Calculated properties

According to r²SCAN on r²SCAN+rVV10 geometries, a surface O atom (bonded to O and 5 La; 3.5 Å below the adsorbate-free surface's top heavy atom) beside reacted XeF2 (split into Xe (with no bond to the surface) and 2 × F (on La)) on hydroxyl-covered hexagonal La<sub>2</sub>O<sub>3</sub>(0001) bearing 10.0 OH groups per square nanometer (coverage 0.83 per nm²) (remark: one of several forms of this termination; the surface is metastable, as it has a lower form; other products may be lower) has a ground-state QTAIM charge of O of -0.78 e.
According to r²SCAN, diffusion of the pair of substitutional W and a vacancy on Ta sites along the (11-21) twin boundary in WC-type TaN (remark: not checked against measurements) has a ΔE<sub>m</sub> ([1-100]) of 2.93 eV and a ΔE<sub>m</sub> ([11-2-6]) of 2.19 eV.
At the r²SCAN+rVV10 level, the etch step Cl2(g) → Cl (on 1 Hf and 1 O) + Cl (on 2 Hf), with the surface's Hf-O formed, and Hf-O parted (Cl2 breaking its Cl-Cl bond) on clean (001) facet of m-HfO<sub>2</sub> (1.06 nm² cell) (remark: the saddle covers only a later part of the step; the saddle may be that of another motion; the surface is metastable, as it has a lower form) shows a ΔE<sub>ZPE</sub> for the forward barrier, taken from the beginning of the path of -0.01 eV and a ZPE(TS) − ZPE(separated reactants) of 0.01 eV.
At the HSE06-D3//r²SCAN+rVV10 level, GaMe3 adsorbed on α-cristobalite SiO2(101) with 4.9 Cl per nm² (coverage 0.61 per nm², intact) (remark: not checked against measurements; at best metastable, as a reacted form is lower in r2SCAN+rVV10) shows a binding energy to the surface (negative if bound) of -0.44 eV.
At the r²SCAN level, Ag segregant at the Ta-terminated Rh(111)/WC-type TaN(0001) coincidence interface (most stable site, one solute atom per 1.00 nm², matched at 16:13 surface cells, rotated by 13.9°, TaN strained by 1.5% and 1.5%) (remark: an idealized interface, with no sites tried inside the TaN) shows a shortest Ag-Rh distance from the solute of 2.71 Å, a Q<sub>Bader</sub>(Ag solute) of 0.04 e, a m<sub>Hirshfeld</sub> of the Ag solute of 0.00 μ_B and a V<sub>Vor</sub>(Ag solute) of 14.9 Å^3.
According to HSE06 on r²SCAN geometries, an interstitial Co in phosphosilicate glass, one P to every eight Si (Fermi level at mid-gap) (remark: not checked against measurements; the glass is a bond-switching model) has an energetically favoured charge state of 1 e.
At the PBEsol level, interstitial zinc (Zn<sub>i</sub>) in cubic Y<sub>2</sub>O<sub>3</sub> (in the lowest form on its migration path) (remark: not checked against measurements) shows a lowest principal value of the force dipole tensor at defect charge q = +2, Fermi level at the top of the valence band (positive when it dilates the crystal) of 7.0 eV, a median eigenvalue of P<sub>ij</sub> for q = +2 and E<sub>F</sub> = E<sub>v</sub> (positive = lattice expansion) of 9.5 eV and a P<sub>max</sub>(q = +2, E<sub>F</sub> = E<sub>VBM</sub>), largest eigenvalue of the elastic dipole tensor (positive = expansion) of 12.5 eV.
At the r²SCAN+rVV10//rev-vdW-DF2 level, CH<sub>3</sub>CH<sub>2</sub>I* decomposition to C<sub>2</sub>H<sub>5</sub>* + I* over Mo(110) in the presence of coadsorbed ethylcyclopentadienyl (EtCp) at 2.3 nm⁻² (1.75 nm² cell) (remark: the same calculation in rev-vdW-DF2 missed its lab check on clean surfaces' barriers; the barrier may be too high, as the path starts above the reactants' lowest state; the barrier may be too low, as DFT didn't follow the whole path) shows an E<sub>TS</sub> − E<sub>IS</sub>, with the adsorbed reactant as initial state of 0.28 eV and an E<sub>TS</sub> − E(separately adsorbed products) of 2.43 eV.
According to r²SCAN ΔSCF on r²SCAN+rVV10 geometries, a surface N atom (bonded to 3 Ga, and to C of the adsorbate; level with the adsorbate-free surface's top heavy atom) beside reacted W(CO)6 (split into C6O5W (on Ga and N) and O (on Ga)) on bare GaN(10-10) (coverage 1.01 per nm²) (remark: its lab check passed, but had no case like this; other products may be lower) has an E<sub>B</sub>(N 1s) (adsorbate-free surface E<sub>vac</sub> = 0, calibrated to one experimental line) of 402.79 eV, a N 1s core-level shift with respect to the substrate line of 1.00 eV, a ΔBE_initial(N 1s) vs. substrate peak of 0.71 eV and a relaxation contribution to the N 1s chemical shift with respect to the substrate peak of 0.29 eV.
According to r²SCAN+rVV10, a 6-atom tungsten nucleus on the clean NiAl(110) surface (lowest form found, unreacted with the surface) (remark: this method missed its lab check; a larger cell may hold a lower, longer shape; rests on an intact structure that is metastable against reacting with the surface) has an energy to remove one atom from the cluster as an isolated adatom of 2.43 eV.
According to G0W0@ωB97X-D3(BJ)//ωB97X-D3(BJ), gaseous MgCp(OSiMe3) (name: (cyclopentadienyl)(trimethylsiloxo)magnesium) has an E<sub>B</sub> of occupied level 1 (numbered from the HOMO, degenerate levels grouped) of 9.2 eV.
According to PBEsol ΔSCF on r²SCAN geometries, the fluorine–gallium complex (F<sub>O</sub>–Ga<sub>Zr</sub>) in monoclinic ZrO<sub>2</sub> (charge -2, on the O site with 3 Zr at 2.05 to 2.16 Å, atom: Zr with 6 O at 2.05 to 2.25 Å and 1 F at 2.21 Å, 2.2 Å from the defect) (remark: such values missed their lab check, which had only other elements; less sure, as charge may have moved towards the hole) has a ΔBE(Zr 3d) vs. defect-free bulk of -0.62 eV.
According to RPBE, diffusion of the pair of substitutional Si and a vacancy on Al sites along the Σ3 (111)[1-10] symmetric tilt grain boundary in CsCl-type IrAl (remark: not checked against measurements) has a point-defect segregation energy from bulk IrAl (negative if exothermic) of 0.67 eV.
According to PBEsol ΔSCF on HSE06+D3(BJ) geometries, an O atom (bonded to 1 H at 0.98 Å and 2 Al at 1.78 to 1.94 Å; bonded to the added H; 1.1 Å into the amorphous Al2O3 from the interface) at a regular Sn-Al bond with added H (charge +1; 0.3 Å into the SnO from the interface) in a stack of amorphous Al2O3 on SnO(001) (remark: atoms' shifts narrowly missed their lab check; one small model of the interface; the passivant doesn't stay bonded at the defect; the named bond stays whole, and another breaks; includes this model's interface dipole) has a ΔE<sub>B</sub>(O 1s) with respect to the mean E<sub>B</sub> inside the SnO without the defect of 3.37 eV, an O 1s initial-state shift with respect to the average binding energy in the interior of the SnO without the defect of 1.72 eV and a ΔE<sub>B</sub>(O 1s), final-state component, referred to the average line inside the SnO in the defect-free structure of 1.65 eV.
According to r²SCAN, tantalum diffusing interstitially in cubic BN (path: the lowest for long-range travel, charge +2) (remark: not checked against measurements) has a lowest eigenvalue of the saddle-point elastic dipole tensor relative to the orientation-averaged ground state (positive for lattice expansion) of -20.7 eV, an intermediate principal value of the saddle-point elastic dipole tensor relative to the orientation-averaged ground state (positive = expansive) of 12.5 eV and a largest eigenvalue of ΔP<sub>ij</sub> = P<sub>ij</sub>(saddle) − ⟨P<sub>ij</sub>(ground state)⟩ averaged over orientations (positive for lattice expansion) of 18.2 eV.
According to HSE06, the zirconium–nitrogen complex (Zr<sub>Al</sub>–N<sub>i</sub>) in w-AlN (in its lowest form at each charge) (remark: not checked against measurements) has a lowest principal elastic dipole moment at charge 0 (positive sign: defect expands the lattice) of 12.1 eV, a middle principal value of the elastic dipole tensor P<sub>ij</sub> at q = 0 (positive = expands the crystal) of 29.1 eV and a maximum eigenvalue of the elastic dipole tensor P<sub>ij</sub> for q = 0 (positive = expansive) of 29.8 eV.
At the r²SCAN level, an In atom (bonded to 5 O and 1 H; to 5 O without the defect; 2.07 Å from the defect) at an O vacancy holding two H (charge 0; as two H on metals; the missing O was bonded to 3 In and 1 Zn; nearest metals Zn at 1.9 Å, In at 2.1 Å, In at 2.2 Å, In at 2.8 Å and In at 3.0 Å) in amorphous In-Zn oxide (In:Zn = 1:1) (remark: such values missed their lab check, which had only other elements; a learned potential made the glass) shows a nuclear quadrupole interaction constant C_Q(¹¹⁵In) of -122 MHz and a η (EFG) of 0.68.
According to DD-r²SCAN, the hafnium–vacancy complex (Hf<sub>Si</sub>–V<sub>N</sub>) in beta-Si<sub>3</sub>N<sub>4</sub> in P6<sub>3</sub>/m (on the N site with 3 Si neighbours at a mean 1.73 Å, net spin 1 μB at charge +2 and 0 μB at charge +1) (remark: one charge is never the lowest (negative U)) has a mass-weighted structural difference ΔQ = (Σ m<sub>i</sub> ΔR_i²)^½ between charge states +2 and +1 of 4.61 amu^½ Å and a maximum displacement of any atom between the q = +2 and q = +1 geometries of 0.73 Å.
According to optB86b-vdW on r²SCAN geometries, vacancy-assisted cadmium migration in cubic Sc-Al compound ScAl in Pm-3m (on Al's site, paired with a vacancy of Al) (remark: not checked against measurements; the whole cell distorts, so it may depend on the cell's size; an upper bound; activation energies built on it missed their lab check) has a barrier to long-range 3D migration of 2.52 eV and an energy of the highest solute–vacancy exchange transition state above the lowest-energy solute–vacancy pair of 2.30 eV.
According to r²SCAN on HSE06 geometries, Sb on Ge's site next to a vacancy of Ge in diamond-cubic Ge in Fd-3m (at the measured lattice, charge -2, spin 1/2, about Cs symmetry, nucleus: Ge with 4 Ge at 2.46 to 2.53 Å, 2.53 Å from the atom with the most spin, mean of 2 alike) (remark: probably depends on the cell's size) has a Voronoi spin population of the atom of 0.059 electrons.
At the PBE0-D3(BJ)/SMD//B3LYP-D4 level, the Sc-O bond-breaking step in wet etching of Sc<sub>2</sub>O<sub>3</sub> (modeled by the ScCl<sub>2</sub>(H<sub>2</sub>O)-OSc(OH)<sub>2</sub>(H<sub>2</sub>O) cluster) by liquid water (3 further explicit waters, in pure water, hydrolysis) (remark: this method missed its lab check; includes the metal's uptake of water; the metal may hold too few waters; forms with a further bridge, which can be much lower, were left out) shows a ΔG<sub>RC</sub> relative to isolated reactants (T = 25 °C) of -85.7 kJ mol⁻¹, a Gibbs free energy of activation for Sc–O bond cleavage at 25 °C relative to the separated reactants of -35.8 kJ mol⁻¹ and a Gibbs energy ΔG of the post-reactive complex relative to the reactants at infinite separation (25 °C) of -56.4 kJ mol⁻¹.
At the r²SCAN+rVV10 level, a single adsorbed titanium atom on (0001)-oriented ruthenium strained 1.5% in biaxial tension shows an adatom–Ru bond length (shortest) at the most stable site of 2.37 Å, an adatom height at the lowest-energy site, relative to the outermost atom of the clean surface of 1.73 Å, a Bader charge q in the most favorable site of 1.11 e and an absolute Hirshfeld spin moment of the adatom at its most stable site of 0.00 μ_B.
At the r²SCAN+rVV10 level, the etch step *Ru + *Cl → RuCl(g) (the Ru is an adatom, and takes Cl from the terrace) on (110) RuAl with 1.0 Cl nm⁻² on its terrace (1.00 nm² cell) (remark: r2SCAN+rVV10's magnetism here may be an artefact) shows a Bader atomic charge of the reacting aluminum atom in the transition-state structure of 2.14 e and a Bader atomic charge of the reacting chlorine atom in the transition-state structure of -0.64 e.
According to ωB97M-V/C-PCM//B3LYP-D4 with no outer waters and a literature proton hydration energy, the aqueous equilibrium [Ru(NO3)2(H2O)4]⁺ ⇌ [Ru(NO3)2(OH)(H2O)3] + H⁺ (ligand, in any protonation state: nitrate) (remark: the same calculation in ωB97M-V/SMD missed its lab check) has an ionisation constant pKa at 25 °C of -6.8.